crystal & space group & functional & total magnetic moment per atom [μB per atom] \\
\hline
Pt₂Mg₇C & I4/mmm & r²SCAN & 0.00 \\
Th6Pd5Au3 & R3 & r²SCAN & 0.00 \\
Pd2PtH2 & Cmc21 & r²SCAN & 0.00 \\
GaAgGeTe₄ & I4̄ & r2SCAN+rVV10 & 0.00 \\
Sc₅Si₃ & P6₃/mcm & GGA-PBE & 0.00 \\
monoclinic lanthanum borate & - & r²SCAN & 0.00 \\
NbLiI₂Cl₆ & P2/m & r2SCAN+rVV10 & 0.00 \\
Cs₃RbO₄ & C2 & r2SCAN+rVV10 & 0.00 \\
Cu₂Li₃P₂ & P4̄m2 & r²SCAN & 0.00 \\
ZnLu₂O₂I₄ & P4̄m2 & r²SCAN & 0.00 \\
hexagonal magnesium boron nitride & - & r²SCAN & 0.00 \\
SnRb₂I₂Br₄ & I4/m & r2SCAN+rVV10 & 0.00 \\
NbMoO₇Cl & P1 & r2SCAN+rVV10 & 0.00 \\
VMo2Re & F-43m & r²SCAN & 0.00 \\
CoCaN & P4₂/mmc & r²SCAN & 0.00 \\
Sr4Al6O13 & I-43m & r2SCAN+rVV10 & 0.00 \\